Computed values

Sc$_{8}$AsP$_{3}$Se$_{4}$ (#166) | DFT-PBEsol | density of electronic states g(E) within roughly 0.4 eV on either side of the Fermi level: 0.383 states/eV per atom | maximum zone-centre phonon frequency ω$_{max}$ of the modelled cell: 346.9 cm⁻¹ | ΔH$_{mix}$ relative to Sc$_{2}$AsSe (R$\bar{3}$m) and Sc$_{2}$PSe (R$\bar{3}$m): 1.780 meV per atom
Hf3NbAl2C2 (P3m1), Ge substituting for Al (next to 6 Al, 3 Hf and 3 Nb), 1 in 8 | DFT-r2SCAN | density of electronic states g(E) within roughly 0.4 eV on either side of the Fermi level: 0.299 states/eV per atom
MoPd$_{9}$Ag$_{2}$ (#123), Mg-on-Ag substitution (MgAg), substitution level 1/4 | OFR2 | density of electronic states g(E) within roughly 0.4 eV on either side of the Fermi level: 0.943 states/eV per atom
VZn$_{3}$Ga$_{3}$ (#166), neutral vanadium vacancy defect (Va$_\text{V}$), 28-atom simulation cell | DFT-PBEsol | density of electronic states g(E) within roughly 0.4 eV on either side of the Fermi level: 0.377 states/eV per atom